| Crystal | Case | Method | Remark | Result |
|---|---|---|---|---|
| the reaction HCHO* → CH2* + O* on Ir(111) precovered with 2.9 PF3 per nm² | 1.03 nm² cell | harmonic transition-state theory on RPBE//rev-vdW-DF2 | - | base-10 logarithm of the forward reaction rate constant in s⁻¹ at 200 °C 2.2; base-10 logarithm of the forward reaction rate constant in s⁻¹ at 300 °C 4.2; base-10 logarithm of the forward reaction rate constant in s⁻¹ at 400 °C 5.5 |
| the reaction WOF* → WF* + O* on Si-terminated tetragonal WSi2(112) precovered with 9.6 F per nm² | 1.24 nm² cell | harmonic transition-state theory on RPBE//rev-vdW-DF2 | the surface itself rearranges; the layer rearranges into a higher form than its reference, and a lower one may exist; the barrier may be too high, as the path starts above the reactants' lowest state; may include a further rebuilding of the surface | base-10 logarithm of the forward reaction rate constant in s⁻¹ at 200 °C -2.7; base-10 logarithm of the forward reaction rate constant in s⁻¹ at 300 °C 0.1; base-10 logarithm of the forward reaction rate constant in s⁻¹ at 400 °C 2.1 |
| reaction Co(iPr-amd)2* → Co(iPr-amd)* + iPr-amd* on Co/Si-terminated CoSi(100) precovered with 5.1 Cl per nm² | 1.56 nm² cell, iPr-amd: N,N'-diisopropylacetamidinate | harmonic transition-state theory on optB88-vdW//rev-vdW-DF2 | the same calculation in rev-vdW-DF2 missed its lab check on clean surfaces' barriers; includes a transfer of charge that depends on the cell, and is probably overstated; the surface itself rearranges; the layer rearranges into a higher form than its reference, and a lower one may exist; a lower path may have been missed; no saddle was found on the path; may be too fast, as any rise to the separated fragments isn't counted | base-10 logarithm of the forward reaction rate constant in s⁻¹ at 200 °C -7.1; base-10 logarithm of the forward reaction rate constant in s⁻¹ at 300 °C -4.5; base-10 logarithm of the forward reaction rate constant in s⁻¹ at 400 °C -2.7 |
| Pt(c-CCHCHCHCH)(CH3)3* → Pt(CH3)3* + c-CCHCHCHCH* on Pt(111) | - | harmonic transition-state theory on RPBE//rev-vdW-DF2 | an adsorbate's ring lies on the surface, and has nearly left its metal; a pose with a barely broken bond is lower; the saddle has no imaginary mode on a rigid slab | base-10 logarithm of the forward reaction rate constant in s⁻¹ at 200 °C 12.4; base-10 logarithm of the forward reaction rate constant in s⁻¹ at 300 °C 12.5; base-10 logarithm of the forward reaction rate constant in s⁻¹ at 400 °C 12.7 |
| bond-breaking step Al(CH3)I* → AlI* + CH3* on the Al/Cu-terminated (101) slab of θ-CuAl2 | - | harmonic transition-state theory on RPBE//rev-vdW-DF2 | - | base-10 logarithm of the forward reaction rate constant in s⁻¹ at 200 °C 4.2; base-10 logarithm of the forward reaction rate constant in s⁻¹ at 300 °C 5.5; base-10 logarithm of the forward reaction rate constant in s⁻¹ at 400 °C 6.4; log10 of the site-normalized backward rate constant in s⁻¹ at unit coverages, 300 °C 5.9 |
| surface reaction CH3CH(CH3)OH* → CH3CH(CH3)O* + H* on the (110) face of molybdenum with 1.1 preadsorbed C6H5CH3 per nm² | 1.75 nm² cell | harmonic transition-state theory on RPBE//rev-vdW-DF2 | may be too fast, as any rise to the separated fragments isn't counted | base-10 logarithm of the forward reaction rate constant in s⁻¹ at 200 °C 10.0; base-10 logarithm of the forward reaction rate constant in s⁻¹ at 300 °C 10.5; base-10 logarithm of the forward reaction rate constant in s⁻¹ at 400 °C 10.9 |
| reaction Ti(N(CH3)2)2Cl2* → Ti(N(CH3)2)2Cl* + Cl* on Si/Ti-terminated C54-TiSi2(131) (axes a < b < c) | - | harmonic transition-state theory on rev-vdW-DF2 | this method missed its lab check on barriers; the saddle has no imaginary mode on a rigid slab; it probably has a faster way to split | base-10 logarithm of the forward reaction rate constant in s⁻¹ at 200 °C 7.9; base-10 logarithm of the forward reaction rate constant in s⁻¹ at 300 °C 8.9; base-10 logarithm of the forward reaction rate constant in s⁻¹ at 400 °C 9.6; log10 of the site-normalized backward rate constant in s⁻¹ at unit coverages, 300 °C -0.6; log10 of the reaction probability per incident gas molecule at 300 °C 0.0 |
| reaction Rh(acac)(cod)* → Rh(CH3C(O)CHC(CH2)O)(cod)* + H* on Rh(211) precovered with 11.2 H per nm² | 1.78 nm² cell, acac: acetylacetonate, cod: 1,5-cyclooctadiene | harmonic transition-state theory on optB88-vdW//rev-vdW-DF2 | the same calculation in rev-vdW-DF2 missed its lab check on clean surfaces' barriers; may be too fast, as any rise to the separated fragments isn't counted | base-10 logarithm of the forward reaction rate constant in s⁻¹ at 200 °C 8.7; base-10 logarithm of the forward reaction rate constant in s⁻¹ at 300 °C 9.4; base-10 logarithm of the forward reaction rate constant in s⁻¹ at 400 °C 9.9 |
| surface reaction MoI4_ad → MoI3_ad + I_ad on Si-terminated Mo3Si(110) in the presence of 14.8 coadsorbed H per nm² | 1.35 nm² cell | harmonic transition-state theory on rev-vdW-DF2 | this method missed its lab check on clean surfaces' barriers; the layer rearranges into a higher form than its reference, and a lower one may exist; an adsorbed state may be short-lived; may be too fast, as any rise to the separated fragments isn't counted | base-10 logarithm of the forward reaction rate constant in s⁻¹ at 200 °C 6.4; base-10 logarithm of the forward reaction rate constant in s⁻¹ at 300 °C 7.5; base-10 logarithm of the forward reaction rate constant in s⁻¹ at 400 °C 8.3 |
| Ru(CH2CHCHCH2)(CO)3* dissociation into Ru(CH2CHCHCH2)(CO)2* and CO* on Ru(0001) | - | harmonic transition-state theory on optB88-vdW//rev-vdW-DF2 | the same calculation in rev-vdW-DF2 missed its lab check on barriers; a ligand is bound by another atom than usual | base-10 logarithm of the forward reaction rate constant in s⁻¹ at 200 °C 6.7; base-10 logarithm of the forward reaction rate constant in s⁻¹ at 300 °C 8.0; base-10 logarithm of the forward reaction rate constant in s⁻¹ at 400 °C 8.9 |
| reaction TiI4* → TiI3* + I* on Al-terminated γ-TiAl(110) precovered with 3.7 CH3CH(CH2)CH3 per nm² | 1.37 nm² cell | harmonic transition-state theory on RPBE//rev-vdW-DF2 | the surface itself rearranges; an adsorbed state may be short-lived; the layer rearranges into a higher form than its reference, and a lower one may exist; may include a further rebuilding of the surface; may be too fast, as any rise to the separated fragments isn't counted; DFT didn't follow the whole path; the reactant is unbound in this method, so this means little | base-10 logarithm of the forward reaction rate constant in s⁻¹ at 200 °C -16.7; base-10 logarithm of the forward reaction rate constant in s⁻¹ at 300 °C -11.8; base-10 logarithm of the forward reaction rate constant in s⁻¹ at 400 °C -8.3 |
| surface step AlH(N(CH3)2)* → AlH* + N(CH3)2* on the Al/Ru-terminated RuAl(110) surface | - | harmonic transition-state theory on rev-vdW-DF2 | this method missed its lab check on barriers | base-10 logarithm of the forward reaction rate constant in s⁻¹ at 200 °C 1.1; base-10 logarithm of the forward reaction rate constant in s⁻¹ at 300 °C 2.9; base-10 logarithm of the forward reaction rate constant in s⁻¹ at 400 °C 4.1; log10 of the site-normalized backward rate constant in s⁻¹ at unit coverages, 300 °C 9.8 |
| the reaction Si2Cl6* → SiCl2SiCl3* + Cl* on Si-terminated tetragonal MoSi2(112) precovered with 1.8 C6H6 per nm² | 1.65 nm² cell | harmonic transition-state theory on rev-vdW-DF2 | this method missed its lab check on clean surfaces' barriers; may be too fast, as any rise to the separated fragments isn't counted | base-10 logarithm of the forward reaction rate constant in s⁻¹ at 200 °C 5.7; base-10 logarithm of the forward reaction rate constant in s⁻¹ at 300 °C 6.8; base-10 logarithm of the forward reaction rate constant in s⁻¹ at 400 °C 7.6; log10(sr) at 300 °C, with sr the reactive sticking coefficient without blocking by the layer -4.1 |
| *C2H5 → *CH3CH + *H on Ni2Al3(10-11) (Al-terminated) | - | harmonic transition-state theory on optB88-vdW//rev-vdW-DF2 | the same calculation in rev-vdW-DF2 missed its lab check on barriers | base-10 logarithm of the forward reaction rate constant in s⁻¹ at 200 °C -2.1; base-10 logarithm of the forward reaction rate constant in s⁻¹ at 300 °C 0.5; base-10 logarithm of the forward reaction rate constant in s⁻¹ at 400 °C 2.3; log10 of the site-normalized backward rate constant in s⁻¹ at unit coverages, 300 °C -0.4 |
| the reaction HCl* + O* → OH* + Cl* on Ni(111) | - | harmonic transition-state theory on RPBE//rev-vdW-DF2 | the path may rise further; only an estimate, as no saddle converged | log10 of the forward rate constant in site⁻¹ s⁻¹ at 200 °C and unit coverages 10.9; log10 of the forward rate constant in site⁻¹ s⁻¹ at 300 °C and unit coverages 10.9; log10 of the forward rate constant in site⁻¹ s⁻¹ at 400 °C and unit coverages 10.9; log10 of the site-normalized backward rate constant in s⁻¹ at unit coverages, 300 °C 2.8 |
| surface reaction CoCl2_ad → CoCl_ad + Cl_ad on Si-terminated CoSi2(111) in the presence of 6.3 coadsorbed I per nm² | 1.12 nm² cell | harmonic transition-state theory on r2SCAN+rVV10//rev-vdW-DF2 | the same calculation in rev-vdW-DF2 missed its lab check on clean surfaces' barriers; the layer rearranges into a lower form than its reference; the layer has a lower arrangement that the search missed; the saddle has no imaginary mode on a rigid slab; counts from the reactant's rearranged layer; the top may be too high, as its layer is in a higher form than the reactant's | base-10 logarithm of the forward reaction rate constant in s⁻¹ at 200 °C 2.4; base-10 logarithm of the forward reaction rate constant in s⁻¹ at 300 °C 4.3; base-10 logarithm of the forward reaction rate constant in s⁻¹ at 400 °C 5.6 |